{"compound": "VRh3", "space_group": "Pm-3m", "system": "Ti substituting for V, 1 in 8", "method": "DFT-PBEsol", "substitutional energy [eV]": -1.10}
{"compound": "Sn2CdPb3Se6", "space_group": "P1, no. 1", "system": "Li(Pb) defect (site 1 of 3), site fraction 1/6", "method": "r2SCAN+rVV10", "calculated largest energy gap near the Fermi level [eV]": 0.590, "calculated occupied-unoccupied gap [eV]": 0.000}
{"compound": "MoSeTe", "space_group": "P63mc, no. 186", "system": "free-standing 2D crystal, 2-layer", "method": "hybrid DFT (HSE06)", "remark": "doubtful", "IP [eV]": 5.91}
{"compound": "Bi2Ca3NaH", "space_group": "Immm, no. 71", "method": "r2SCAN+SOC", "average volume per atom [Å3/atom]": 26.6}